First-principles data

With r2SCAN meta-GGA, we obtain for a Ga atom (with a share of the trapped electrons; neighbours O at 1.85, 1.89 and 1.91 Å; nearest metal Ga at 2.57 Å; 1.72 Å from the defect) at an O vacancy (charge 0; the missing O was bonded to 1 In and 2 Ga; nearest metals Ga at 1.5 Å, Ga at 1.7 Å, In at 2.4 Å, In at 3.2 Å and Ga at 3.6 Å) in amorphous InGaZnO4 (cooled at 3 K/ps) (remark: such values missed their lab check; a learned potential made the glass) a gallium-71 quadrupolar coupling C_Q of 15.5 MHz and an EFG tensor asymmetry of 0.36.